Computed values

Crystal	Space group	System	Method	Remark	Result
nitratine (nitrate of soda)	No. 167	sodium-site mercury, 1 in 8	PBE+D3	-	theoretical largest eigenvalue gap in the neighborhood of the Fermi level 1.581 eV; theoretical E_LUMO − E_HOMO 0.182 eV
PtS2 (platinum(IV) sulfide)	No. 164	2D sheet, 2 layers	LDA+SOC	-	ionization potential (IP) 5.70 eV
Sc2Al intermetallic	No. 194	(10-10) surface, 16.8 Å film	DFT-LDA	doubtful: it includes the strain energy of another functional's geometry	surface energy per unit area 1.73 J m-2
MnCoP (manganese cobalt phosphide)	No. 62	(0 1 0) surface, 3.4 Å film	r2SCAN meta-GGA	doubtful	work function 4.32 eV